Calculated properties

Crystal	Symmetry	Functional	Maximum local magnetic moment [μB]	μ_0M_s [T]	abs((N_↑ − N_↓)/(N_↑ + N_↓)) at E_F [%]	Energetic preference for ferromagnetism over the lowest-lying alternative ordering [meV per magnetic atom]
BaFe4P12	Im-3	DFT-r2SCAN	1.22	0.06	27	74